HSE run on cinnabar-type HgSe, Pb_Hg defect, 1 in 12 (remark: doubtful: it includes the strain energy of another functional's geometry) finished: substitution energy = -0.17 eV
HSE run on CuTa2O6 (space group No. 44), Ti_Ta defect, 1 in 8 finished: substitution energy = 2.15 eV
r²SCAN run on CoPtNi2Al2 (space group No. 99), Cu_Co defect, 1 in 4 finished: substitution energy = -0.03 eV
GGA-PBEsol run on In2Ga5As2Sb5 (space group No. 44), P_As defect, 1 in 4 finished: substitution energy = 0.02 eV
HSE run on Mo4C3Si (space group No. 25), In_Si defect, 1 in 4 finished: substitution energy = 4.89 eV
GGA-PBEsol run on Pb4Sn2STe5 (space group No. 156), Bi_Te defect (site 3 of 5), 1 in 20 (remark: doubtful) finished: substitution energy = 1.15 eV
MACE-MPA-0+D3(BJ) (machine-learned potential) run on MgCu2SnTe4 (space group No. 121), Nb_Sn defect, 1 in 4 finished: substitution energy = 0.80 eV
GGA-PBEsol run on Zr5Ge3O (space group P-31m), Hf substituting for Zr (8-fold site), 1 in 30 finished: substitution energy = 0.18 eV